Simulation summary

PBEsol on rescaled r2SCAN geometries predicts that the Cl interstitial in Ru2Al3 in No. 139 (most stable site, Cl next to 2 Al and 4 Ru, Cl taken from HCl with release of H2) (remark: not checked against measurements) has a dissolution energy neglecting zero-point vibrations of 4.79 eV and a zero-point-corrected dissolution energy (zero-point term from r²SCAN) of 4.81 eV.